Calculated properties

Q: What does MACE-MPA-0 (machine-learned potential) give for FeCoNi<sub>2</sub> in Pmm2?
A: The minimum optical phonon frequency ω<sub>min</sub> at the Γ point (imaginary modes negative) is 140.5 cm⁻¹.

Task: estimate the r2SCAN result for Sc<sub>2</sub>RuNi in P4/mmm.
Answer: formation energy from the elements -0.60 eV per atom